Simulation summary

DFT-LDA gives Ni₄Co₇Fe (space group Cm) a DOS near EF (about ±0.4 eV) of 1.229 states/eV per atom, a spin polarisation near the Fermi level of -44.98 % and a largest local spin magnetic moment μ_spin of 2.457 μ_B. DFT-LDA predicts that Ru₅Cr (space group Amm2) has a DOS near EF (about ±0.4 eV) of 0.955 states/eV per atom. DFT (PBEsol) gives a neutral scandium vacancy (V(Sc)) in ZrSc₂S₃ (space group P6₃/mmc) (36 atoms per supercell) a DOS near EF (about ±0.4 eV) of 0.443 states/eV per atom. DFT-LDA gives a cobalt-on-iridium substitution (Co(Ir)) in Sn₂Ir (space group Fm3̄m) (on 1 of 8 sublattice sites) a DOS near EF (about ±0.4 eV) of 0.484 states/eV per atom. optPBE-vdW gives La₈AsP₃Te₄ (space group R3̄m) a DOS near EF (about ±0.4 eV) of 0.453 states/eV per atom. HSE06 hybrid DFT predicts that a copper-on-palladium substitution (Cu(Pd)) in ZnPdYGe₂ (space group I4̄m2) (on 1 of 5 sublattice sites) has a DOS near EF (about ±0.4 eV) of 0.169 states/eV per atom. DFT (PBEsol) predicts that RuIr3Pt2Ni2Si8 (space group Cm) has a DOS near EF (about ±0.4 eV) of 0.321 states/eV per atom and a mixing energy relative to Ir₂PtNiSi₄ and Ru₂PtNiSi₄ in the Amm2 structure of -6.334 meV/atom. revTPSS predicts that TaW7 (space group Pm-3) has a DOS near EF (about ±0.4 eV) of 0.547 states/eV per atom.